Computed values

With rev-vdW-DF2, we obtain for the reaction CH3C(CH)O* + O* → CH3C(C)O* + OH* on Ru(10-15) a TS C···H distance (bond cleavage) of 1.38 Å, a H-O bond length in the transition state (forming bond) of 1.31 Å, an absolute value of the transition-state imaginary frequency, frozen slab of 1504 1/cm, a net QTAIM charge on the adsorbate in the transition state of -1.42 e and a zero-point energy contribution to the forward activation barrier of -0.18 eV. With rev-vdW-DF2, we obtain for the reaction CH2CH(CH2)O* → CH2CH(CH)O* + H* on Mo(321) a TS C···H distance (bond cleavage) of 1.58 Å, an absolute value of the transition-state imaginary frequency, frozen slab of 1125 1/cm, a net QTAIM charge on the adsorbate in the transition state of -1.74 e and a zero-point energy contribution to the forward activation barrier of -0.16 eV.